LaPd2VO6 [P-1] was studied in r2SCAN, where its calculated density equals 5.75 g/cm³, its formation energy with respect to competing phases equals 119 meV/atom and its E_coh per atom equals 5.47 eV atom⁻¹. Li3Mg2Ni2IrO8 [Cmm2] was studied in r2SCAN+U, where its calculated density equals 5.80 g/cm³ and its formation energy with respect to competing phases equals 36 meV/atom. Within r2SCAN+rVV10, In2SnO5 [#1] is found to have a calculated density of 7.20 g/cm³, a formation energy with respect to competing phases of 54 meV/atom and an E_coh per atom of 4.75 eV atom⁻¹. Within r2SCAN+rVV10, Fe3Co2Rh [P4/mmm] is found to have a calculated density of 8.96 g/cm³, a formation energy with respect to competing phases of 9 meV/atom, an E_coh per atom of 5.31 eV atom⁻¹ and a density of states at the Fermi energy of 0.51 per eV per atom. Within r2SCAN, Na2NiCoO4 [#13] is found to have a calculated density of 4.97 g/cm³, a formation energy with respect to competing phases of 7 meV/atom and an E_coh per atom of 4.35 eV atom⁻¹. LiCr4AlC2 [#51] was studied in r2SCAN, where its calculated density equals 4.76 g/cm³, its formation energy with respect to competing phases equals 120 meV/atom, its E_coh per atom equals 4.27 eV atom⁻¹ and its density of states at the Fermi energy equals 0.38 per eV per atom. Within PBEsol, Sr8Co3MnGa4As4O12 [P-42m] is found to have a calculated density of 6.03 g/cm³, a formation energy with respect to competing phases of 7 meV/atom and a density of states at the Fermi energy of 0.17 per eV per atom. Within r2SCAN+rVV10, CoNi2P2 [#166] is found to have a calculated density of 6.57 g/cm³, an E_coh per atom of 4.79 eV atom⁻¹ and a density of states at the Fermi energy of 0.593 per eV per atom. In2SiS5 [P21/c] was studied in r2SCAN+rVV10, where its calculated density equals 3.00 g/cm³, its formation energy with respect to competing phases equals 75 meV/atom and its E_coh per atom equals 3.88 eV atom⁻¹. Within r2SCAN, ScNbO3 [#1] is found to have a calculated density of 5.34 g/cm³ and a formation energy with respect to competing phases of 0 meV/atom. Ge2SiO6 [#113] was studied in r2SCAN, where its calculated density equals 5.65 g/cm³ and its E_coh per atom equals 5.43 eV atom⁻¹. Within r2SCAN+U, HfMoO4 [#115] is found to have a calculated density of 8.89 g/cm³ and a formation energy with respect to competing phases of 23 meV/atom. Within r2SCAN, Ca2Y2O5 [#62] is found to have a calculated density of 4.48 g/cm³, a formation energy with respect to competing phases of 95 meV/atom and an E_coh per atom of 6.44 eV atom⁻¹. Y5C3P [Cm] was studied in r2SCAN, where its calculated density equals 4.57 g/cm³, its formation energy with respect to competing phases equals 134 meV/atom, its E_coh per atom equals 5.83 eV atom⁻¹ and its density of states at the Fermi energy equals 0.07 per eV per atom. Within r2SCAN, Ca2PbSnTeSe3 [#47] is found to have a calculated density of 5.52 g/cm³, a formation energy with respect to competing phases of 77 meV/atom, an E_coh per atom of 3.84 eV atom⁻¹ and a density of states at the Fermi energy of 0.00 per eV per atom. BaSnSb2S6 [#9] was studied in r2SCAN, where its calculated density equals 3.85 g/cm³, its formation energy with respect to competing phases equals 147 meV/atom and its E_coh per atom equals 3.51 eV atom⁻¹. Within PBEsol, Mg3Nb4CrC8 [#166] is found to have a calculated density of 5.73 g/cm³ and a density of states at the Fermi energy of 0.30 per eV per atom. Within r2SCAN, PuCuHg [#74] is found to have a calculated density of 13.51 g/cm³, a formation energy with respect to competing phases of 168 meV/atom, an E_coh per atom of 2.62 eV atom⁻¹ and a density of states at the Fermi energy of 1.08 per eV per atom. Ni2MoO5 [#2] was studied in r2SCAN+U, where its calculated density equals 5.71 g/cm³ and its formation energy with respect to competing phases equals 20 meV/atom. Within r2SCAN, BaAlRhO4 [Pmmn] is found to have a calculated density of 5.87 g/cm³, a formation energy with respect to competing phases of 70 meV/atom and an E_coh per atom of 5.59 eV atom⁻¹. Fe2MoO6 [#60] was studied in r2SCAN+U, where its calculated density equals 4.45 g/cm³ and its formation energy with respect to competing phases equals 73 meV/atom. BaTi4Cu2 [#123] was studied in r2SCAN, where its calculated density equals 4.90 g/cm³, its formation energy with respect to competing phases equals 34 meV/atom and its density of states at the Fermi energy equals 0.59 per eV per atom. Mo2SiO5 [#5] was studied in r2SCAN, where its calculated density equals 5.36 g/cm³, its formation energy with respect to competing phases equals 34 meV/atom, its E_coh per atom equals 6.05 eV atom⁻¹ and its density of states at the Fermi energy equals 0.08 per eV per atom. Within r2SCAN+rVV10, FeAu3As [#139] is found to have a calculated density of 13.98 g/cm³, an E_coh per atom of 3.77 eV atom⁻¹ and a density of states at the Fermi energy of 0.387 per eV per atom.